hexagonal lead bromide [P6_3mc], nanosheet, 3 layers thick
functional: rVV10
⟨dNN⟩: 3.082 Å
z_max − z_min of the atomic positions: 15.90 Å
average layer-to-layer distance: 6.236 Å